formula  system  theory  remark  ¹¹⁵In NQCC (C_Q) [MHz]
amorphous indium-gallium oxide (2:1 In:Ga)  In atom (bonded to 6 O at 2.14 to 2.32 Å), quenched structure 7, no defects  r²SCAN with semicore states  such values missed their lab check, which had only other elements; a learned potential made the glass; the sign means little, as η is near 1  154
amorphous In-Zn oxide (In:Zn = 5:1)  In atom (bonded to 6 O at 2.09 to 2.26 Å), defect-free, quenched sample 3  LAK on r²SCAN geometries  such values missed their lab check, which had only other elements; a learned potential made the glass  -225